DFT results

Task: estimate the r2SCAN+rVV10 result for the reaction CH3* → CH2* + H* (decomposition of an adsorbed fragment; the group's H moves to a surface C atom that is bonded to its site) at two bonded surface atoms (Si-CH3 and bare C) on otherwise H-covered 4H-SiC(11-20) (1.07 nm² cell) (remark: not checked against measurements).
Answer: reaction energy 0.02 eV

Q: What does HSE06-D3(BJ)//r2SCAN+rVV10 give for the reaction Ru(C6H6)(chd·H)* + H2 → RuH(C6H6)* + chd·H2 on amorphous Si3N4 with 4.3 NH2 and 4.3 NH per nm², carrying the product of N-H* + Ru(C6H6)(chd) → N-Ru(C6H6)(chd·H)* (1.16 nm² cell) (remark: not checked against measurements; its edge-sharing tetrahedra may be unusually reactive; one patch of a glass that a learned potential made; other bonds change too; the precursor's own reaction is doubtful; the slab has a lower form)?
A: The ΔE, separated reactants → adsorbed products is -0.50 eV, the reaction energy between isolated reactants and isolated products is 1.48 eV and the reaction energy for desorption of the gaseous product is 1.98 eV.

Task: estimate the RPBE//rev-vdW-DF2 result for the bond-breaking step that turns adsorbed AlHBr2 into adsorbed AlBr2 plus hydrogen adatom on Al/Sc-terminated Al3Sc(111) (remark: this method puts whole depositions too far uphill).
Answer: reaction energy relative to isolated adsorbed species, without coadsorbate interactions -0.41 eV

Q: What does rev-vdW-DF2 give for the reaction CCHCCO* → CCHC* + CO* on Ru(10-15) (remark: not checked against measurements)?
A: The reaction energy relative to isolated adsorbed species, without coadsorbate interactions is -0.71 eV.